Calculated properties

formula, space group, functional, yttrium 4d occupation number per atom, occupied Y 4d band centre relative to E_F [eV], copper 3d occupation number per atom, occupied Cu 3d band centre relative to E_F [eV]
Y2MgCu3, P-3m1, r2SCAN, 2.5, -2.00, 9.7, -3.10